{"formula": "bilayer α-In₂Se₃ with oppositely polarized layers (tetrahedral sides outward) in AbBcA BaCcB registry", "case": "compressive normal stress of 8 GPa across the layers, letters run bottom to top, capital letters denote anions", "xc": "HSE06 on r2SCAN+rVV10 geometries", "remark": "not checked against measurements; a layer's own planes slip at some shifts, so it may keep its form only by symmetry; the stacking is a saddle in r2SCAN+rVV10 once the layers' own planes may shear", "computed band-gap energy [eV]": 0.8}
{"formula": "Co(CH₂CHCH₂)(CO)₃* on Al/Co-terminated CoAl(110) precovered with 6.3 CH₃/nm²", "case": "1.6 nm² of surface per periodic cell", "xc": "RPBE//rev-vdW-DF2", "remark": "the same calculation in rev-vdW-DF2 missed its lab check on clean surfaces; the program warned about an electronic state; it binds differently on the clean surface", "ΔΔE_ads vs. clean surface (positive = weaker binding) [eV]": -0.17}
{"formula": "clean Ru(0001)", "case": "reaction [C6H17N2Si]* + MoO2Cl2 → Cl* + [C6H17N2Si]MoO2Cl* at a full inhibitor layer of bis(dimethylamino)dimethylsilane (bound by SiMe2(NMe2)2 → SiC6H17N2* + ½ H2; 1.9 per nm²), cell footprint 1.57 nm²", "xc": "r2SCAN+rVV10", "remark": "not checked against measurements", "reaction energy before product desorption, relative to the separated reactants [eV]": -1.11}
{"formula": "wurtzite gallium(III) nitride", "case": "P–vacancy complex (P_{N}–V_{N}), charge 0, spin 1/2, about Cs symmetry, nucleus: Ga with 4 N at 1.93 to 1.94 Å, 6.19 Å from the atom with the most spin", "xc": "r2SCAN on HSE06 geometries", "⁶⁹Ga quadrupole coupling constant [MHz]": 3.39, "net spin within the atom's Voronoi cell [electrons]": 0.011}
{"formula": "zinc blende gallium antimonide", "case": "Te-on-Sb substitution (Te_{Sb}), q = +1, defect density 1×10²⁰ cm⁻³, without phonon-carrier scattering", "xc": "r2SCAN + T-matrix and Boltzmann transport", "remark": "this method missed its lab check on dopants that give free carriers; the defect's scattering is probably a little low", "mean phonon-defect scattering rate at 0.5 THz (force-constant perturbation only) [ns⁻¹]": 0.0063, "mean phonon-defect scattering rate at 1 THz (force-constant perturbation only) [ns⁻¹]": 0.19, "mean phonon-defect scattering rate at 1.5 THz (force-constant perturbation only) [ns⁻¹]": 3.6, "mean phonon-defect scattering rate at 2 THz (force-constant perturbation only) [ns⁻¹]": 6.7, "mean phonon-defect scattering rate at 3 THz (force-constant perturbation only) [ns⁻¹]": 2.8}
{"formula": "AlCl₃ on Ir(111) precovered with 0.25 ML O in fcc sites, (2×2) cell", "case": "coverage 0.98 × 10¹⁴ cm⁻², molecular state", "xc": "rev-vdW-DF2", "remark": "not checked against measurements; counts from the monomer, though the vapour can be largely dimers", "Ead (negative values indicate attraction to the surface) [eV]": -2.00}
{"formula": "silylation channel of the gas-phase WF₆ + Si₂H₆ reaction leading to W(SiH₃)F₅ + SiH₃F", "xc": "transition-state theory with Eckart tunneling on PBE0-D3(BJ)//ωB97X-D3(BJ)", "remark": "not checked against measurements", "log₁₀ of the second-order rate constant (cm³ molecule⁻¹ s⁻¹) in the infinite-pressure limit at 100 °C": -41.6, "log₁₀ of the second-order rate constant (cm³ molecule⁻¹ s⁻¹) in the infinite-pressure limit at 200 °C": -35.8, "log₁₀ of the second-order rate constant (cm³ molecule⁻¹ s⁻¹) in the infinite-pressure limit at 300 °C": -32.1, "log₁₀ of the second-order rate constant (cm³ molecule⁻¹ s⁻¹) in the infinite-pressure limit at 400 °C": -29.4}
{"formula": "hafnium mononitride", "sg": "Fm3̄m", "case": "Zn-on-Hf substitution (Zn_{Hf}), rich limits from the elemental reference phases or the onset of spontaneous vacancy formation, neglecting secondary compound phases", "xc": "r2SCAN", "remark": "not checked against measurements", "dissolution energy of Zn from bulk Zn (Hf-rich) [eV]": 2.74, "dissolution energy of Zn from bulk Zn (N-rich) [eV]": 1.85}
{"formula": "Ge-centred dangling bond with Si₂Ge back-bonds near the SiO₂/Si₀.₅Ge₀.₅(001) interface with Si₀.₅Ge₀.₅ at its own relaxed lattice constant", "case": "distance from interface 1 into the Si₀.₅Ge₀.₅: 1.4 Å", "xc": "HSE06", "remark": "one site in one model; this method failed its lab check on Si and SiC", "defect level above the Si₀.₅Ge₀.₅ VBM for a change of charge from 0 to -1 with atoms frozen in the initial-state geometry [eV]": 0.97, "ionic relaxation energy in charge state -1 after a vertical transition from charge state 0 [eV]": 0.36, "defect level above the Si₀.₅Ge₀.₅ VBM for a change of charge from -1 to 0 with atoms frozen in the initial-state geometry [eV]": 0.16, "ionic relaxation energy in charge state 0 after a vertical transition from charge state -1 [eV]": 0.45, "ΔQ between the relaxed geometries of charge states 0 and -1 [amu^½ Å]": 4.6}
{"formula": "ordered Hf₀.₅Zr₀.₅O₂", "sg": "Pc", "case": "Mg–vacancy complex (Mg_{Hf}–V_{O}), polar orthorhombic phase, Hf and Zr in alternate (001) planes, charge 0, on the O site with 2 Hf at 2.04 to 2.13 Å and 1 Zr at 2.17 Å, atom: O with 2 Zr at 2.09 to 2.22 Å, 1 Mg at 2.12 Å and 1 Hf at 2.15 Å, 2.1 Å from the defect", "xc": "r2SCAN", "net Bader charge on O in the ground state [e]": -1.38, "Bader charge difference Δq of O (defective minus pristine crystal) [e]": -0.04}
{"formula": "organosilicate glass (SiCOH) with one methyl group to three Si (modelled as Si30C10O55H30)", "case": "reaction Si-O + HF → Si-F + H-O of one molecule with one Si-O bond, at one 1.6 Å bond picked as typical, with the attacked Si bonded to 4 O, and the leaving O to 2 Si at an angle of 164° to the bond", "xc": "rev-vdW-DF2 on r2SCAN+rVV10 geometries", "remark": "the same calculation in r2SCAN+rVV10 missed its lab check on reaction energies; the glass is a bond-switching model", "reaction energy ΔE referenced to the isolated molecule and the bare glass, negative if favorable [eV]": 0.04}
{"formula": "NH₂/NH-terminated amorphous Si₃N₄ (4.3 NH₂/nm², 4.3 NH/nm²)", "case": "reaction Ru(tmm)(CO)3 → Ru(tmm)(CO)2* + CO (Ru(tmm)(CO)3 = tricarbonyl(trimethylenemethane)ruthenium) at a full inhibitor layer of butyltrihydroxysilane (bound by Si(nBu)(OH)3 + NH2* → SiC4H11O3* + NH3; 3.4 per nm²), 1.16 nm² surface unit cell, gas-phase pressure of 10 Pa", "xc": "transition-state theory on rev-vdW-DF2//r2SCAN+rVV10", "remark": "not checked against measurements; from a constrained structure, not a true saddle; its edge-sharing tetrahedra may be unusually reactive; one patch of a glass that a learned potential made; the final products' energy is unknown; the slab has a lower form; with estimated vibrations", "log10 of the site-normalised net rate (s⁻¹) at 150 °C, parallel reactions not considered": -51.1, "log10 of the site-normalised net rate (s⁻¹) at 250 °C, parallel reactions not considered": -41.4, "log10 of the site-normalised net rate (s⁻¹) at 350 °C, parallel reactions not considered": -34.8}
{"formula": "the reaction Ta(N(CH3)2)4(NH)* → Ta(HN(CH3)2)(N(CH3)2)3N* on N-terminated ε-TaN(10-11)", "xc": "RPBE//rev-vdW-DF2", "remark": "this method puts whole depositions too far uphill", "reaction energy for separately adsorbed reactants and products [eV]": -0.27}
{"formula": "lone chromium atom on a free-standing one-layer 1T-ZrS₂ membrane with two S vacancies, one in each face and as near each other as possible", "case": "adsorption configuration, supercell of 46 atoms excluding the adatom", "xc": "r2SCAN+rVV10", "remark": "the spin state depends on the k-mesh", "HOMO energy referenced to vacuum at the atom-bearing face [eV]": -5.04, "E_LUMO vs. vacuum level on the side with the atom [eV]": -4.93}
{"formula": "Al(CH₃)₂* + MoF₆* → Al(CH₃)₂F* + MoF₅* on Mo(111)", "xc": "harmonic transition-state theory on RPBE//rev-vdW-DF2", "remark": "a lower minimum lies just before the saddle", "log10 of the forward rate constant in s⁻¹ at 200 °C, per site at unit coverages": 10.4, "log10 of the forward rate constant in s⁻¹ at 300 °C, per site at unit coverages": 10.2, "log10 of the forward rate constant in s⁻¹ at 400 °C, per site at unit coverages": 10.1}
{"formula": "monolayer H-MoTe2 on a polar monolayer of CuInP2S6", "case": "√3×√3 on 1×1 cells, rotated by 30°, the polar layer strained to fit, the polar layer's dipole away from H-MoTe2, which lies on its side without the Cu", "xc": "HSE06-D3(BJ) on r2SCAN+rVV10 geometries", "remark": "not checked against measurements", "step in the planar-averaged electrostatic potential, upper vacuum minus lower [V]": -0.490}